Computed values

According to PBEsol on r2SCAN geometries, Sn dissolved in rhodium silicide in Pnma (rich limits set by the pure elements or spontaneous vacancies, ignoring other compounds) (remark: the same calculation in r2SCAN missed its lab check) has an equilibrium Ea for Si-vacancy-assisted diffusion from the ground-state site, Rh-rich of 2.62 eV and an equilibrium Ea for Si-vacancy-assisted diffusion from the ground-state site, Si-rich of 4.39 eV.

According to r2SCAN, dissolved Au in IrSi in Pnma (rich limits set by the pure elements or spontaneous vacancies, ignoring other compounds) (remark: this method missed its lab check) has an equilibrium Ea for Si-vacancy-assisted diffusion from the ground-state site, Ir-rich of 3.36 eV and an equilibrium Ea for Si-vacancy-assisted diffusion from the ground-state site, Si-rich of 7.75 eV.